DFT results

Formula, Method, Remark, Result
In₀.₈Si₀.₂O₁.₆ gate dielectric on GaN, r2SCAN with hybrid band edges, a learned potential made the glass; this method failed a lab check: barrier for electrons, conduction band offset (In₀.₈Si₀.₂O₁.₆ relative to GaN) -0.957 eV
GaN(0001̄) covered by TaPd₃, r2SCAN with HSE06 band edges, this method failed its lab check, n-type SBH 1.05 eV; p-type SBH 2.11 eV